DFT results

α-cristobalite SiO2(101) with 4.9 single silanols per nm², band of the bend of OH bonded to Hf and O (mixed with the torsion of OH bonded to Si; bend of OH bonded to Hf and Si; the lower in wavenumber of 2 such; 2 modes per cell) at the reacting site after the step O-HfCl3* + H2O2 → O-HfCl2(OOH)* + HCl (earlier: HfCl4 binds at O-H and loses Cl as HCl), 1.6 nm² cell; rev-vdW-DF2 (remark: such values missed their lab check in r2SCAN+rVV10; the product may have lower forms; less sure, as it couples to atoms that were held); harmonic wavenumber (intensity-weighted mean) 616 cm-1